Calculations on the (11-20) surface plane of Pt$_{2}$Sn$_{3}$ (R-3c, #167) (film thickness 10.2 Å) with r²SCAN yield a theoretical band gap of 0.00 eV.

Calculations on Y substituting for Ba in BaZrO3 (I4/mcm) (1 in 8) with HSE yield a substitution energy of 1.70 eV.

With r²SCAN, we obtain for the (10-10) surface plane of Y$_{3}$CBi (P6$_{3}$/mmc, #194) (film thickness 11.7 Å) a density of states within about 0.2 eV of the Fermi level of 0.804 states/eV per atom.

Calculations on neutral N at an interstitial site (N$_\text{i}$) in La$_{2}$Pt$_{2}$Pd$_{4}$B (I4/mmm, #139) (36 atoms per supercell, pure elements as reference) with MS-PBEl (remark: doubtful: it includes the strain energy of another functional's geometry) yield a formation energy of 0.34 eV.

Calculations on S substituting for Cl (site 2 of 2) in RbCl (R3m) (1 in 14) with r²SCAN yield a substitution energy of 3.39 eV.

With rVV10, we obtain for a neutral Se vacancy (V$_\text{Se}$) (site 1 of 2) in ZrSe$_{2}$Br$_{2}$ (P-1, #2) (periodic cell with 30 atoms) a theoretical widest gap near the Fermi level of 1.161 eV and a theoretical gap between filled and empty levels of 1.161 eV.

With rVV10, we obtain for a neutral Fe vacancy (V$_\text{Fe}$) in UFeSi (Pnma, #62) (24 atoms per supercell, pure elements as reference) (remark: doubtful: it includes the strain energy of another functional's geometry) a formation energy of 1.21 eV.

Calculations on the (100) surface plane of copper bismuth oxide (I4/mmm, #139) (film thickness 3.9 Å) with r2SCAN+SOC yield a density of states within about 0.2 eV of the Fermi level of 0.208 states/eV per atom.